formula, space group, case, method, result
Al₆P₂AsSb₃, No. 156, (11-20) in-plane biaxial strain of +3%, PET-OMAD-S (machine-learned potential), "energy relative to the unstrained cell 16.14 meV/atom; mean in-plane stress, positive in tension 3.346 GPa"
CdAs₂, No. 98, uniaxial [001] strain of -0.8%, PET-OMAD-S (machine-learned potential), "energy relative to the unstrained cell 0.230 meV/atom; uniaxial stress, positive in tension -0.383 GPa"